Calculated properties

We ran WC on the YLaO3(11-20) surface (space group No. 156) (thickness t = 5.7 Å) (remark: doubtful: it includes the strain energy of another functional's geometry) and found that its surface energy is 1.39 J/m². When a Pb-for-In substitution in wurtzite InSb (space group No. 186) (x_Pb = 5.56%) is calculated with DFT (PBE) (remark: doubtful), the net spin moment of the cell is 0.242 μB and the largest spin moment on one atom is 0.020 μB. We ran PBEsol+D3(BJ) on a sheet of Sb2S3 (space group C2/m) (1 layer) and found that its ionization energy is 6.00 eV. When a neutral Pd-on-Ir antisite in IrPdGe (space group P4/nmm) (24-atom cell, from the pure elements) is calculated with MACE-MPA-0 (machine-learned potential), the formation energy is -0.73 eV. When the TaTe4(1 0 0) surface (space group No. 124) (thickness t = 19.9 Å) is calculated with DFT (r2SCAN), the mean distance to the nearest neighbour is 2.887 Å, the distance between the film's outermost nuclei is 17.39 Å and the shortest distance between two atoms is 2.851 Å. We ran rev-vdW-DF2 on HfSTe (space group P3m1) and found that its formation energy is -1.37 eV per atom. We ran DFT (PBE) on a thin film exposing the (11-20) face of Hf (thickness ≈ 10 Å) and found that its calculated band gap is 0.00 eV. When the Co2PtSi6(0 0 1) surface (space group No. 71) (thickness t = 11.4 Å) is calculated with DFT (PBE), the work function is 4.89 eV. We ran Stillinger-Weber (force field) on zinc-blende ZnS (space group No. 216) and found that its highest zone-centre vibration of the computed cell is 473.4 cm⁻¹. We ran DFT (r2SCAN) on a Ge-for-Si substitution in orthorhombic ZnSiN2 (1 of 8 replaced) and found that its calculated widest gap near the Fermi level is 3.509 eV and its calculated gap between filled and empty levels is 3.509 eV. We ran DFT (PBE) on the (100) surface of Na6PbO5 (space group I4mm) (11.7 Å film) and found that its surface energy is 0.77 J/m². We ran MACE-MPA-0 (machine-learned potential) on NbTiSr2O6 (space group No. 123) and found that its volume is 13.0 Å³ per atom. When the (110) surface of TiTaGe2Si2 (space group F222) (8.5 Å film) is calculated with DFT (LDA), the density of states within about 0.2 eV of the Fermi level is 0.638 states/eV per atom. We ran DFT (PBE) on Ag2Cu2SO (space group No. 35) and found that its density is 5.660 g/cm³, its mean distance to the nearest neighbour is 1.987 Å, its lattice constant a is 6.293 Å, its lattice constant b is 7.709 Å, its lattice constant c is 4.728 Å and its mean distance from Ag to its 2 nearest neighbours is 2.251 Å. We ran hybrid DFT (HSE06) on a neutral Li antisite on the Zn site (10-fold site) in Zn2Li2PAs (space group No. 160) (biaxial ε∥ = +1.2% in (0001) ({111} in cubic indices), 24 atoms/cell) (remark: doubtful) and found that its net spin moment of the cell is 0.249 μB and its largest spin moment on one atom is 0.042 μB. When a neutral Ni monovacancy (next to 2 In, 6 Ni and 3 Sb) in InNi4Sb (space group No. 187) (simulation box of 36 atoms) is calculated with DFT (PBE), the mean outward shift of the defect site's first shell of neighbours is -0.037 Å and the largest shift of a host atom is 0.140 Å. When a neutral W antisite on the Ti site (site 4 of 4) in WTi9Ge6 (space group No. 38) (simulation box of 32 atoms) is calculated with DFT (PBE), the density of states within about 0.4 eV of the Fermi level is 0.823 states/eV per atom. We ran DFT (PBEsol) on a neutral O interstitial in Al2CTe (space group No. 160) (simulation box of 64 atoms) and found that its calculated gap between filled and empty levels is 0.102 eV and its calculated widest gap near the Fermi level is 0.323 eV. We ran DFT (r2SCAN) on a neutral Th-on-Rh antisite (next to 6 Ga and 3 Th) in ThRhGa (space group P31m) (27-atom cell, from the pure elements) and found that its formation energy is 4.13 eV. We ran PBEsol+SOC on PtRh (space group No. 166) and found that its density of states within about 0.4 eV of the Fermi level is 1.486 states/eV per atom. When the (100) surface of TiSiO4 (space group Cmmm) (15.6 Å film) is calculated with DFT (LDA), the electron affinity is 6.98 eV. When Cd substituting for Au in Au (space group Im-3m) (1 in 32) is calculated with DFT (PBE) (remark: doubtful), the substitution energy is -0.30 eV. When a neutral F interstitial in MoWS2Se2 (space group No. 187) (24-atom cell, chemical potentials of the pure elements) is calculated with DFT (LDA) (remark: doubtful: it includes the strain energy of another functional's geometry), the formation energy is 0.12 eV. When a neutral native Ir interstitial in hcp Ir (space group No. 194) (36-atom cell, chemical potentials of the pure elements) is calculated with SevenNet-l3i5 (machine-learned potential), the formation energy is 7.14 eV.